Calculated properties

Crystal & Symmetry & Method & Density of states within about 0.4 eV of the Fermi energy [states/eV per atom] & Highest Gamma-point phonon wavenumber of the calculated cell [cm-1] \\
\hline
B$_{12}$SiC & R3m & HSE & 0.143 & 1124 \\